Crystal & System & Theory & Remark & Result \\
\hline
low-cristobalite SiO$_{2}$ (101) facet terminated by single silanols at 4.9/nm² & B atom (in C6H19BHfN3O2; bonded to 2 O, and to O of the surface) of the adsorbed product of the step B-O-H* + Hf(NMe2)4 → B-O-Hf(NMe2)3* + HNMe2 (earlier: BCl3 binds at O-H and loses Cl as HCl, then H2O replaces the grafted group's Cl with OH, releasing HCl (twice)), coverage 0.61 per nm² & r2SCAN ΔSCF on r2SCAN+rVV10 geometries & its lab check passed, but had no case like this; the product may have lower forms; less sure, as electrons probably drifted into a level that the hole pulls down & BE(B 1s) relative to E$_{vac}$ of the surface prior to adsorption (single-line experimental calibration) 198.29 eV \\
SiO$_{2}$ on Si$_{0.5}$Ge$_{0.5}$(001) pseudomorphic to Si & added B atom (bonded to 2 Si at 1.94 to 1.97 Å and 1 Ge at 2.07 Å; 1.1 Å into the Si0.5Ge0.5 from the interface) at a Si dangling bond (backed by two Si and one Ge, a centre of the Pb family) with B in place of the Si (charge -1; spin moment 1 μB; 1.1 Å into the Si0.5Ge0.5 from the interface) in a stack & PBEsol ΔSCF on HSE06 geometries & atoms' shifts narrowly missed their lab check; one small model of the interface; the alloy is an ordered stand-in; the mean of any spin-split line & B 1s core-level binding energy with respect to the valence band maximum of Si$_{0.5}$Ge$_{0.5}$, calibrated against one experimental line 187.93 eV \\
amorphous Al$_{2}$O$_{3}$ surface at a coverage of 7.2 F atoms per nm² & B atom (bonded to 3 F, and to O of the surface) of intact adsorbed BF3, coverage 0.90 per nm² & r2SCAN ΔSCF on r2SCAN+rVV10 geometries & its lab check passed, but had no case like this; one small patch, and a learned potential made the glass; the surface is metastable, as it has a lower form; a bond of the surface opens & BE(B 1s) relative to E$_{vac}$ of the surface prior to adsorption (single-line experimental calibration) 201.21 eV \\